First-principles data

Compound; Symmetry; Method; Formation energy from the elements [eV/atom]
tetragonal ordered Ba1.5Ca0.5Ag2SeTeF2; I4mm; r2SCAN meta-GGA; -2.20
tetragonal ordered Cs0.25K0.25Na0.5MgBi; I4mm; PET-MAD-S 1.6+D3(BJ) (machine-learned potential); -0.56
hexagonal Hf5Al; P-62m; rMS-RPBEl; -0.12
Tl2CdGeSe4; I-42m; HSE06 hybrid DFT; -0.51